DFT results

r2SCAN meta-GGA gives Zr2Pt2Ag (P4/mbm) a states at the Fermi level per eV per atom of its element (Zr 4d) of 1.15, a states at the Fermi level per eV per atom of its element (Pt 5d) of 0.19 and a states at the Fermi level per eV per atom of its element (Ag 4d) of 0.095.